Calculations on tetragonal scandium tantalate (ScTaO$_4$) [P$\bar{4}$m2] (on the lattice of AlTaO4) with DFT-LDA (remark: doubtful) yield a mean distance to the nearest neighbour of 1.983 Å. Calculations on rhombohedral ordered Ge$_{0.9}$Si$_{0.1}$ [R3m] (+0.75% shear strain between [1-100] and [0001]) with DFT-LDA yield a mean distance to the nearest neighbour of 2.419 Å, a shortest distance from Ge to its first shell of neighbours of 2.386 Å and a longest distance from Ge to its first shell of neighbours of 2.442 Å. Calculations on orthorhombic ordered Na$_{0.75}$Rb$_{0.25}$F [Imma] (Imma order with 50% unlike pairs) with GGA-PBE (remark: doubtful) yield a mean distance to the nearest neighbour of 2.419 Å. Calculations on Ga4Sb3P [P-43m] (on the lattice of Ga4As3P) with GGA-PBE yield a mean distance to the nearest neighbour of 2.387 Å and a mean distance from the Sb site to its 4 nearest neighbours of 2.516 Å. Calculations on hexagonal AsBa$_2$Cl$_2$Cs [P$\bar{6}$m2] (+2.25% uniaxial strain along [11-20], other dimensions held) with GGA-PBE yield a mean distance to the nearest neighbour of 3.393 Å, a shortest distance from Cs to its first shell of neighbours of 3.528 Å and a longest distance from Cs to its first shell of neighbours of 3.529 Å. With GGA-PBE, we obtain for monoclinic CdMgS$_4$Zn$_2$ [Pm] (+3% biaxial strain in the (001) plane, other dimensions held) a mean distance to the nearest neighbour of 2.431 Å, a shortest distance from Cd to its first shell of neighbours of 2.589 Å and a longest distance from Cd to its first shell of neighbours of 2.596 Å. With GGA-PBEsol, we obtain for a two-dimensional structure of S$_3$SeWZr (on the lattice of WMoS3Se) a mean distance to the nearest neighbour of 2.433 Å, a height between the outermost atoms of 3.434 Å and a mean distance from the Zr site to its 6 nearest neighbours of 2.511 Å. Calculations on cubic rubidium auride (RbAu) [Pm$\bar{3}$m] (on the lattice of CsAu) with GGA-PBEsol yield a mean distance to the nearest neighbour of 3.614 Å and a mean distance from the Rb site to its 8 nearest neighbours of 3.614 Å. With GGA-PBE, we obtain for tetragonal CaGa$_4$ [I4/mmm] (on the lattice of NaGa4) a mean distance to the nearest neighbour of 2.749 Å and a mean distance from the Ca site to its 16 nearest neighbours of 3.429 Å. With GGA-PBE, we obtain for cubic FeLaSe$_3$ [Pm$\bar{3}$m] (on the lattice of LaFeS3) a mean distance to the nearest neighbour of 2.484 Å and a mean distance from the Se site to its 2 nearest neighbours of 2.294 Å. With GGA-PBE, we obtain for a two-dimensional structure of S$_2$Se$_2$SnZr (-1.5% biaxial strain in its plane) a mean distance to the nearest neighbour of 2.594 Å, a height between the outermost atoms of 3.256 Å, a shortest distance from S to its first shell of neighbours of 2.507 Å and a longest distance from S to its first shell of neighbours of 2.783 Å. Calculations on orthorhombic Ba$_2$O$_6$SnZr [Cmmm] (on the lattice of Pb2ZrSnO6) with GGA-PBEsol yield a mean distance to the nearest neighbour of 2.227 Å and a mean distance from the Ba site to its 4 nearest neighbours of 2.910 Å. With GGA-PBEsol, we obtain for hexagonal Ag$_3$AsP$_2$Pb$_3$ [P$\bar{6}$] (on the lattice of Ca3Ag3AsP2) a mean distance to the nearest neighbour of 2.739 Å and a mean distance from the Pb site to its 15 nearest neighbours of 3.254 Å. Calculations on InAlAsBi [Pmm2] (on the lattice of InAlAsSb) with GGA-PBE yield a mean distance to the nearest neighbour of 2.604 Å and a mean distance from the Bi site to its 4 nearest neighbours of 2.776 Å. Calculations on orthorhombic bismuth trifluoride (-4.5% biaxial strain in the (001) plane, other dimensions held) with GGA-PBE yield a mean distance to the nearest neighbour of 2.261 Å, a shortest distance from F to its first shell of neighbours of 2.226 Å and a longest distance from F to its first shell of neighbours of 2.914 Å. With GGA-PBEsol, we obtain for Ag2Cu3NiSn2 [Pm] (+3% uniaxial strain along [001], other dimensions held) a mean distance to the nearest neighbour of 2.653 Å, a shortest distance from Ag to its first shell of neighbours of 2.659 Å and a longest distance from Ag to its first shell of neighbours of 3.183 Å.